DFT results

1. InGaZnO4 (IGZO) (#10), Al_{Zn}-O_{i} associate, Ga and Zn ordered in rows, charge 0, spin 1/2, about C1 symmetry, nucleus: O with 2 Ga at 1.83 to 1.88 Å and 2 Zn at 2.05 to 2.25 Å, 2.49 Å from the atom with the most spin: hybrid DFT (HSE06) (remark: this charge is never the stable one) principal component of A(¹⁷O) with the smallest absolute value -14.4 MHz, ¹⁷O principal hyperfine coupling constant (middle by magnitude) -14.4 MHz, oxygen-17 hyperfine interaction tensor eigenvalue farthest from zero -27.8 MHz, core-polarization contribution to the ¹⁷O isotropic hyperfine coupling constant 3.28 MHz
2. In + Hg system (two neutral atoms in free space), lowest electronic state found, relative to the separate atoms: scalar-relativistic ωB97M-V (remark: not checked against measurements) potential energy of interaction with the atoms 1.5 Å apart 40.71 eV, potential energy of interaction with the atoms 1.6 Å apart 26.74 eV, potential energy of interaction with the atoms 1.8 Å apart 11.51 eV, potential energy of interaction with the atoms 2 Å apart 4.848 eV, potential energy of interaction with the atoms 2.2 Å apart 1.912 eV, potential energy of interaction with the atoms 2.4 Å apart 0.631 eV
3. Ir(cyclo[C(CH2)CHCHCHCH])(cod) adsorbed on Ir(111), cod: 1,5-cyclooctadiene: rev-vdW-DF2 (remark: this method missed its lab check) E_form (ref. Ir(s), CH4(g), H2(g)) 11.15 eV
4. gas-phase reaction IrCp(CO)2 → Ir(CO)2 + Cp: a collision-limit estimate on r2SCAN-D4//PBE0-D3(BJ) (remark: not checked against measurements; spin-orbit coupling is treated only roughly) log10 of the upper-bound first-order rate constant (s⁻¹) in the high-pressure limit at 200 °C -23.3, log10 of the upper-bound first-order rate constant (s⁻¹) in the high-pressure limit at 300 °C -15.9, log10 of the upper-bound first-order rate constant (s⁻¹) in the high-pressure limit at 400 °C -10.7
5. aqueous half-reaction [Mn(OH)4(H2O)2]⁻ + e⁻ ⇌ [Mn(OH)4]²⁻ + 2 H2O: ωB97M-V/C-PCM//B3LYP-D4 with no outer waters and a literature proton hydration energy (remark: the same calculation in ωB97M-V/SMD missed its lab check; a structure keeps a stray imaginary mode) standard reduction potential vs. SHE -0.62 V
6. splitting of CH3NH2* into co-products CH3* and NH2* on the (321) face of molybdenum: harmonic transition-state theory on optB88-vdW//rev-vdW-DF2 (remark: the same calculation in rev-vdW-DF2 missed its lab check on barriers) log10 k_f(200 °C) in s⁻¹ 2.3, log10 k_f(300 °C) in s⁻¹ 4.3, log10 k_f(400 °C) in s⁻¹ 5.6, 300 °C reverse rate constant per site at unit coverages, log10(k/s⁻¹) -11.9, log10 of the probability of reaction per surface impingement from the gas at 300 °C -0.6
7. Zr(NMe2)4 adsorbed on TiN(111), with a full layer of O in the places of the next N, coverage 0.68 per nm², intact: r2SCAN+rVV10 (remark: partly dissociated, with a bond stretched by over 18%; an idealized termination; at best metastable, as a reacted form is lower in r2SCAN+rVV10; a bond of the surface opens) E_def(surface) 3.19 eV, deformation energy of the adsorbate 3.26 eV, interaction energy between the distorted adsorbate and distorted surface -8.91 eV, nonlocal correlation contribution to the adsorption energy (dispersion) -0.91 eV
8. gas-phase dissociative electron attachment e⁻ + SeH(NMe2) → SeH⁻ + NMe2: ωB97M-V//ωB97X-D3(BJ) (remark: not checked against measurements) minimum energy thermochemically required for the reaction at 0 K -0.10 eV
9. oxidation of the Si–H bond in Si(OH)3-H by HO2⁻ in water, 3 further explicit waters, etchant at 1 mol/L, multistep oxidation: DLPNO-CCSD(T)/CBS//B3LYP-D4 plus ωB97M-V/SMD solvation (remark: this method missed its lab check) ΔG‡ at 25 °C (maximum rise in G from the reactants or any prior minimum) 49.0 kJ/mol, log10 of the pseudo-first-order Eyring rate constant per bond in s⁻¹ at 25 °C and 1 mol/L etchant 4.2
10. SiClN(CH3)2* → SiN(CH3)2* + Cl* on the Si-terminated Mo5Si3(110) surface: harmonic transition-state theory on rev-vdW-DF2 (remark: this method missed its lab check on barriers) log10 k_f(200 °C) in s⁻¹ 7.3, log10 k_f(300 °C) in s⁻¹ 8.3, log10 k_f(400 °C) in s⁻¹ 8.9, 300 °C reverse rate constant per site at unit coverages, log10(k/s⁻¹) 3.9
11. Si (silicon), Bi_{Si}-H_{i} associate, charge 0, C3v symmetry: HSE06 at r2SCAN's lattice d(H–Si) at the defect (64-atom host supercell, 1 k-point) 1.541 Å
12. Ti5Si3 (pentatitanium trisilicide) (#193), ruthenium diffusing by the vacancy mechanism, on Ti's site, paired with a vacancy of Ti: DFT (r2SCAN) magnetic moment of Ru in the lowest-energy state 0.02 Bohr magnetons, relaxation volume in the lowest-energy state -12.5 Å3, shortest Ru-Si distance in the lowest-energy state 2.50 Å, shortest Ru-Ti distance in the lowest-energy state 2.55 Å
13. SiC (silicon carbide) (#186), γ-line for a rigid shift of 1/3[-1-123] on the (11-22) plane, between atomic planes 0.99 Å apart: DFT (r2SCAN) magnitude of the slip displacement vector 5.911 Å
14. amorphous-phase Ga2O3, Ga atom (bonded to 5 O; 3.19 Å from the defect) at interstitial H (charge +1; as a hydroxyl; nearest metals Ga at 2.5 Å, Ga at 2.6 Å, Ga at 2.6 Å, Ga at 3.2 Å and Ga at 3.3 Å): DFT (r2SCAN) (remark: not checked against measurements; a learned potential made the glass; without the cell's charged background, about 0.2 eV higher per unit of positive charge; with the core hole its sign may differ) Ga 1s binding energy shift in the initial-state approximation, relative to the Ga mean in the pristine film 0.20 eV, initial-state gallium 1s core-electron binding energy minus that of the same atom without the defect 0.08 eV
15. initially bare AlN(10-10), after adsorbing 13.0 F per nm², reaction 1/2 F2(g) → F(surface), 0.93 nm² cell: HSE06//r2SCAN+rVV10 (remark: not checked against measurements; a rebuilt layer, which a real surface needn't reach; not fully relaxed) mean reaction energy between zero coverage and this coverage -3.93 eV, mean reaction energy between 8.6 nm⁻² and this coverage -3.47 eV
16. Zr-Al compound Zr3Al (#221), (001) top surface, current along [100], single crystal with fully diffuse surfaces: r2SCAN + a Boltzmann size-effect model (remark: not checked against measurements; its bulk resistivity comes from a calculation that missed its lab check) resistivity at 295 K for a film thickness of 5 nm 49.9 μΩ cm, resistivity at 295 K for a film thickness of 10 nm 42.7 μΩ cm, resistivity at 295 K for a film thickness of 20 nm 39.1 μΩ cm